DFT results

SnPb₃S₂Se₂, two-dimensional crystal / GGA-PBE / formation energy from the elements -0.5 eV atom⁻¹
NiRh₂Al₅ intermetallic in Pmm2, #25 / GGA-PBE (remark: doubtful: it includes the strain energy of another functional's geometry) / formation energy from the elements -0.6 eV atom⁻¹